Calculated properties

## Gd$_{2}$SiI$_{2}$ (space group R$\bar{3}$m)
DFT (r2SCAN) results
K$_{0}$: 18 GPa

## Sc$_{15}$CrC$_{8}$ (space group P3m1)
DFT (r2SCAN) results
K$_{0}$: 77 GPa

## Mn24Al5 (space group I-43m)
DFT (r2SCAN) results
K$_{0}$: 74 GPa

## CoTeO4 (space group P21/c)
DFT (r2SCAN) results
K$_{0}$: 167 GPa

## Ba$_{2}$TaO$_{5}$ (space group Pnma)
DFT (r2SCAN) results
K$_{0}$: 83 GPa

## Sr$_{5}$Bi$_{3}$N (space group I4/mcm)
r²SCAN+rVV10 results
K$_{0}$: 31 GPa

## CeNi(BO$_{3}$)$_{2}$ (space group R$\bar{3}$)
r²SCAN+U results
K$_{0}$: 151 GPa

## TbBiTe3 (space group R3m)
r²SCAN+rVV10 results
K$_{0}$: 30 GPa

## DyPtIn (space group Pnma)
DFT (r2SCAN) results
K$_{0}$: 111 GPa

## AgZnInSe$_{3}$ (space group I$\bar{4}$2d)
r²SCAN+rVV10 results
K$_{0}$: 59 GPa

## PtCdSi (space group Pnma)
DFT (r2SCAN) results
K$_{0}$: 137 GPa

## ThCo$_{2}$B$_{2}$ (space group I4/mmm)
DFT (r2SCAN) results
K$_{0}$: 180 GPa

## Sr$_{3}$Ga$_{2}$O$_{6}$ (space group I4/mmm)
r²SCAN+U results
K$_{0}$: 126 GPa

## LaVN$_{3}$ (space group P1)
DFT (r2SCAN) results
K$_{0}$: 130 GPa

## K3La(PO4)2 (space group P21/m)
r²SCAN+rVV10 results
K$_{0}$: 61 GPa

## CaAu$_{6}$ (space group C2/c)
DFT (r2SCAN) results
K$_{0}$: 113 GPa

## nickeline (nickel monoarsenide)
DFT (r2SCAN) results
K$_{0}$: 149 GPa

## Pb$_{23}$TiSn$_{8}$Te$_{32}$ (space group Cm)
r²SCAN+rVV10 results
K$_{0}$: 39 GPa

## Pr$_{5}$Ge$_{2}$Te$_{2}$ (space group Cmce)
r²SCAN+rVV10 results
K$_{0}$: 52 GPa

## HfTaSi (space group Fmmm)
DFT (r2SCAN) results
K$_{0}$: 185 GPa

## Zr$_{15}$GaSi$_{16}$ (space group C2)
DFT (LDA) results
K$_{0}$: 149 GPa

## Ge$_{2}$Te$_{3}$ (space group P$\bar{3}$1m)
r²SCAN+rVV10 results
K$_{0}$: 17 GPa

## Cs$_{12}$Pb$_{11}$BeBr$_{24}$Cl$_{12}$ (space group P1)
DFT (r2SCAN) results
K$_{0}$: 16 GPa

## HoNiAl$_{4}$ (space group Cmcm)
DFT (r2SCAN) results
K$_{0}$: 103 GPa